[r2SCAN molecular dynamics] Br/Si(100)-(2×1) (two Br per dimer, one on each atom), one impact of a neutral 50 eV Ar atom, incident at 75° from the normal, on a line that passes 1.68 Å from Br 2.1 Å above the top and 0.29 Å from Br 2.1 Å above the top, slab at 0 K, depths below the host's highest atom, negative above it (remark: one trajectory, not a mean): potential energy change at 25.9 fs = 0.80 eV, potential energy change at 30.2 fs = 1.87 eV, potential energy change at 55.7 fs = 1.43 eV, potential energy change at 81.5 fs = 4.02 eV, potential energy change at 84.2 fs = 4.66 eV, potential energy change at 99.1 fs = 0.68 eV